Simulation summary

According to GFN1-xTB (tight binding), SiSn [R-3m, No. 166] (-1% uniaxial strain along [0001]) has an energy relative to the unstrained structure of 0.690 meV atom⁻¹ and a uniaxial stress (tension positive) of -0.890 GPa.
At the HISS level, NiAs-type NbS (-3% biaxial strain in the (10-10) plane) shows a density of states N(E) averaged over approximately E_F ± 0.2 eV of 0.472 states/eV per atom, a ⟨v_F⟩ of 7.481 10⁵ m/s, an energy relative to the unstrained structure of 33.64 meV atom⁻¹ and an average in-plane stress (σ_xx + σ_yy)/2 (tensile > 0) of -11.75 GPa.
At the LDA level, AuCd-type MoPt shows a volume per atom of 15 Å3/atom.
At the GGA-PBEsol level, Mg6HgSe3Te4 [R3m, No. 160] shows a volume per atom of 30 Å3/atom.